Calculated properties

reaction Rh(C2H4)2(Cp)* → Rh(cyclo[CCHCHCHCH])(C2H4)2* + H* on Rh(211) precovered with 15.7 H per nm², 1.78 nm² cell; r2SCAN+rVV10//rev-vdW-DF2 (remark: the same calculation in rev-vdW-DF2 missed its lab check on clean surfaces' barriers; the clean surface was searched harder than the layer; the slab's lower magnetic state isn't used; it binds differently on the clean surface; the clean surface's value is doubtful); ΔEa,app (covered − clean), with gas-phase reference states: 2.36 eV